Calculated properties

DFT (LDA) run on In5NAsPSb2 [Pm] finished: density of states within about 0.4 eV of the Fermi level = 0.125 states/eV per atom
DFT-r2SCAN run on cubic TiAu2Al [#225], gold-site silver, 1 in 16 finished: lattice constant a = 6.413 Å, mean distance from the doped site to its 8 nearest neighbours = 2.830 Å, change in volume per atom = 0.058 %
DFT-HSE06 run on orthorhombic Y2Pd3RhGe4 [#21], palladium-site indium (4-fold site), 1 in 9 finished: substitution energy = 1.85 eV
DFT (LDA) run on trigonal Ni7Ag2 [#162], neutral missing nickel atom (next to 6 Ag and 6 Ni), 27-atom cell (remark: doubtful) finished: net spin moment of the cell = 11.13 μB
r2SCAN+rVV10 run on 1T-tungsten diselenide finished: density of states within about 0.4 eV of the Fermi level = 0.449 states/eV per atom
r2SCAN+D3(BJ) run on In3GaSe4 [R3m], Te substituting for Se (site 3 of 4), 1 in 16 finished: lattice constant a = 3.973 Å, lattice constant c = 50.37 Å, mean distance from the doped site to its 3 nearest neighbours = 2.672 Å, change in volume per atom = 1.482 %
DFT-r2SCAN run on monoclinic Fe2Sc4SiGe3 [#8] finished: formation energy = -0.62 eV/atom
rev-vdW-DF2 run on 2H-niobium disulfide, sulfur-site germanium, 1 in 16 (remark: doubtful: it includes the strain energy of another functional's geometry) finished: substitution energy = 2.30 eV
HSE12s run on orthorhombic BaCuSO [#47] finished: theoretical band gap = 0.00 eV
GAM run on rhombohedral Ba2Rh2Zn(11-20) surface [#166], 8.9 Å film (remark: doubtful: it includes the strain energy of another functional's geometry) finished: surface energy = 0.51 J/m2
DFT-r2SCAN run on triclinic ZrTiV2Si8 [#1], neutral missing silicon atom (next to 6 Si, 2 Ti, 2 V and 2 Zr), 36-atom cell, from the pure elements finished: formation energy = 0.13 eV
DFT-HSE06 run on trigonal gadolinium trihydride, neutral missing hydrogen atom (5-fold site), 24-atom cell finished: density of states within about 0.4 eV of the Fermi level = 0.040 states/eV per atom, net spin moment of the cell = 42.99 μB, largest spin moment on one atom = 6.952 μB